rhombohedral BTO, As dopant on an O site, atoms exchanged with reservoirs of the pure elements / HSE06 (remark: not checked against measurements) / formation energy with Fermi level at valence band top (charge +3) 0.36 eV
ordered Hf₀.₅Zr₀.₅O₂ (P2₁), Ta dopant on a Hf site, atomically ordered alloy, each species in equilibrium with its pure elemental phase / HSE06 (remark: a hybrid suits this metal reservoir poorly; not checked against measurements) / formation energy with Fermi level at valence band top (charge -4) 24.09 eV
Si2CN4 (Aea2), interstitial Ta, with the pure elements as reservoirs / HSE06 (remark: a lower state may be missing; a hybrid suits this metal reservoir poorly; not checked against measurements) / formation energy with Fermi level at valence band top (charge 0) 2.44 eV / formation energy with Fermi level at valence band top (charge -1) 5.22 eV / formation energy with Fermi level at valence band top (charge -3) 15.82 eV
ferroelectric lithium tantalate (R3c), Co in an interstitial position, best-case growth conditions for incorporation, μ_Co = 0 eV with the elemental standard state as zero / r2SCAN with HSE06 band edges (remark: a lower state may be missing; not checked against measurements) / formation energy with Fermi level at valence band top (charge +4) -9.21 eV / formation energy with Fermi level at valence band top (charge +3) -7.95 eV / formation energy with Fermi level at valence band top (charge +2) -5.04 eV / formation energy with Fermi level at valence band top (charge +1) -1.56 eV / formation energy with Fermi level in mid gap 0.20 eV
ordered Mg₀.₇₅Cd₀.₂₅Te (P4̄3m), P in an interstitial position, chemically ordered alloy, growth conditions giving the lowest formation energy, Δμ(P) = -0.01 eV with respect to elemental P / r2SCAN+rVV10 with HSE06 band edges (remark: a lower state may be missing; the guest may have taken a host atom's site; an unsure finite-size correction; not checked against measurements) / formation energy with Fermi level at valence band top (charge +3) 0.88 eV
orthorhombic PZO, Fe dopant on a Zr site, atoms exchanged with reservoirs of the pure elements / HSE06 (remark: a hybrid suits this metal reservoir poorly; not checked against measurements) / formation energy with Fermi level at valence band top (charge -4) 17.89 eV
luzonite-type Ga₀.₇₅Al₀.₂₅As, Li dopant on an Al site, alloy with ordered site occupancies, growth conditions best suited to forming the defect, μ_Li − μ_Li(elemental) = -1.15 eV, μ_Al − μ_Al(elemental) = -1.23 eV / r2SCAN with HSE06 band edges (remark: not checked against measurements) / formation energy with Fermi level at valence band top (charge -2) 2.67 eV / formation energy with Fermi level in mid gap 1.00 eV
ordered AlSb₀.₁₂₅As₀.₈₇₅ (F4̄3m), Ca dopant on an Al site, ordered alloy, 16e, As×4 at 2.48 Å on average, optimal growth conditions for the defect, Δμ_Ca = -2.23 eV, Δμ_Al = -0.54 eV (elemental reference) / r2SCAN with HSE06 band edges (remark: not checked against measurements) / formation energy with Fermi level at valence band top (charge -1) 2.66 eV / formation energy with Fermi level in mid gap 1.83 eV